crystal; symmetry; case; theory; remark; highest optical phonon frequency at Γ [cm-1]
L12 ScIn3; -; uniaxial strain ε = -1.2% along [111]; PET-OMat-S (machine-learned potential); without LO-TO splitting; 181
AlB2-type magnesium diboride; -; -; DFT-PBE; without LO-TO splitting; 689
Ag3SBr (silver sulfobromide); R32, no. 155; -; PET-OMAD-S (machine-learned potential); without LO-TO splitting; 296
ordered Al0.5In0.5CuO2; P-3m1, no. 164; -; MACE-MPA-0 (machine-learned potential); without LO-TO splitting; 711
In2GaPAs2; Imm2, no. 44; -; DFT-PBE; without LO-TO splitting; 307
Co2Pt2VGe; P-6m2, no. 187; -; MACE-MPA-0 (machine-learned potential); without LO-TO splitting; 236
Ta5TiC6; Pmmm; -; PET-MAD-S 1.6 (machine-learned potential); without LO-TO splitting; 620
ordered AgTa0.5Nb0.5O3; Cm, no. 8; -; MACE-MPA-0 (machine-learned potential); "doubtful; without LO-TO splitting"; 826